Computed values

According to PBEsol, a (110)-oriented surface of Al1 Rh1 Ru1 Si1 [F4̄3m] (8.3 Å thick layer) has a surface energy γ of 1.85 J/m².

According to r2SCAN, Sn1 V5 W3 [Imm2] has a density of 11.33 g cm⁻³, a nearest-neighbor distance averaged over all atoms of 2.583 Å, a cell length a of 3.133 Å, a length of lattice vector b of 9.324 Å, a c of 9.285 Å and an average distance between V and its 2 nearest neighbours of 2.575 Å.

According to LDA, a Ti substitutional on vanadium (Ti_V) in Ca2 O3 V1 [C2/m] (1 out of 8) has a calculated energy separation between the highest filled and lowest empty states of 0.135 eV.

According to HSE06, a Fe substitutional on Mn (Fe_Mn) in Hg3 Mn1 Se4 [P4̄3m] (1 out of 4) has a net spin magnetic moment per cell of 19.03 μ_B and a maximum atom-resolved spin moment of 4.478 μ_B.